{"formula": "Ti2Mo2Pt", "sg": "I4/mmm, #139", "xc": "r²SCAN", "density [g/cm³]": 10.28, "mean distance to the nearest neighbour [Å]": 2.718, "lattice constant a [Å]": 3.166, "lattice constant c [Å]": 15.56, "mean distance from the Pt site to its 8 nearest neighbours [Å]": 2.730}
{"formula": "In4Sn3Pb", "sg": "C222, #21", "xc": "PBEsol", "density [g/cm³]": 7.975, "mean distance to the nearest neighbour [Å]": 3.305, "mean distance from Sn to its 12 nearest neighbours [Å]": 3.349, "mean distance from Pb to its 12 nearest neighbours [Å]": 3.369}
{"formula": "InHfIr2", "sg": "I4/mmm", "xc": "r²SCAN", "density [g/cm³]": 16.70, "mean distance to the nearest neighbour [Å]": 2.816, "mean distance from In to its 8 nearest neighbours [Å]": 2.816}
{"formula": "Ca3ZnO4", "sg": "Pm, #6", "xc": "r²SCAN", "density [g/cm³]": 3.413, "mean distance to the nearest neighbour [Å]": 2.141, "lattice constant a [Å]": 4.775, "lattice constant b [Å]": 3.819, "lattice constant c [Å]": 6.660, "β of the conventional cell [°]": 90.09}
{"formula": "IrAgCuGa", "sg": "F-43m", "xc": "r²SCAN", "density [g/cm³]": 12.76, "mean distance to the nearest neighbour [Å]": 2.636, "lattice constant a [Å]": 6.087, "mean distance from the Ag site to its 8 nearest neighbours [Å]": 2.636}
{"formula": "Sc2O3", "sg": "Immm, #71", "xc": "r²SCAN", "density [g/cm³]": 3.654, "mean distance to the nearest neighbour [Å]": 2.109, "lattice constant a [Å]": 3.123, "lattice constant b [Å]": 4.047, "lattice constant c [Å]": 9.917, "mean distance from the Sc site to its 6 nearest neighbours [Å]": 2.121, "experimental value": "Sc2O3 (body-centred cubic, Ia-3): density 3.864 g/cm³"}
{"formula": "Au2AgSn2", "sg": "P-3m1, #164", "xc": "r²SCAN", "density [g/cm³]": 10.91, "mean distance to the nearest neighbour [Å]": 2.791, "lattice constant a [Å]": 4.680, "lattice constant c [Å]": 5.931, "mean distance from the Au site to its 8 nearest neighbours [Å]": 2.892}
{"formula": "CuSO4", "sg": "I-4, #82", "xc": "r²SCAN", "density [g/cm³]": 3.479, "mean distance to the nearest neighbour [Å]": 1.558, "lattice constant a [Å]": 5.546, "lattice constant c [Å]": 4.953, "mean distance from the Cu site to its 4 nearest neighbours [Å]": 1.937, "experimental value": "CuSO4 (chalcocyanite, Pnma): density 3.89 g/cm³ (calculated from the cell, X-ray cell)"}
{"formula": "CsCl-type KH", "sg": "Pm-3m", "case": "+1.2% biaxial strain in the (001) plane", "xc": "r²SCAN", "density [g/cm³]": 1.703, "strain normal to the (001) plane [%]": 0.173, "experimental value": "unstrained KH (Fm-3m): density 1470 kg/m³ (298 K)"}
{"formula": "Ac2AlInTe4", "sg": "Pm, #6", "xc": "r²SCAN", "density [g/cm³]": 6.924, "mean distance to the nearest neighbour [Å]": 3.043, "lattice constant a [Å]": 6.563, "lattice constant b [Å]": 4.698, "lattice constant c [Å]": 9.167, "β of the conventional cell [°]": 110.2}
{"formula": "Sc4Ni3PtSb4", "sg": "P-43m", "xc": "r²SCAN", "density [g/cm³]": 7.371, "mean distance to the nearest neighbour [Å]": 2.655, "lattice constant a [Å]": 6.161, "mean distance from Pt to its 8 nearest neighbours [Å]": 2.717, "mean distance from Ni to its 8 nearest neighbours [Å]": 2.652}
{"formula": "Mg2Zr2Al", "sg": "I4/mmm, #139", "xc": "r²SCAN", "density [g/cm³]": 4.054, "mean distance to the nearest neighbour [Å]": 2.981, "lattice constant a [Å]": 3.038, "lattice constant c [Å]": 22.90, "mean distance from the Al site to its 12 nearest neighbours [Å]": 2.975}
{"formula": "BaAuInGa2", "sg": "Imm2, #44", "xc": "r²SCAN", "density [g/cm³]": 8.032, "mean distance to the nearest neighbour [Å]": 2.845, "lattice constant a [Å]": 4.589, "lattice constant b [Å]": 4.637, "lattice constant c [Å]": 11.44, "mean distance from the Au site to its 5 nearest neighbours [Å]": 2.724}
{"formula": "CsAu2RhCl6", "sg": "R-3", "case": "at 6 GPa", "xc": "HSE06", "density [g/cm³]": 5.885, "mean distance to the nearest neighbour [Å]": 2.408, "mean distance from the Au site to its 6 nearest neighbours [Å]": 3.035}
{"formula": "Y3PSe2", "sg": "P-3m1, #164", "xc": "r²SCAN", "density [g/cm³]": 5.346, "mean distance to the nearest neighbour [Å]": 2.829, "lattice constant a [Å]": 4.043, "lattice constant c [Å]": 10.00, "mean distance from the Se site to its 6 nearest neighbours [Å]": 2.914}
{"formula": "KNaZn2P2", "sg": "P4mm", "xc": "HSE06", "density [g/cm³]": 3.284, "mean distance to the nearest neighbour [Å]": 2.707, "lattice constant a [Å]": 4.112, "lattice constant c [Å]": 7.620, "mean distance from the K site to its 9 nearest neighbours [Å]": 3.346}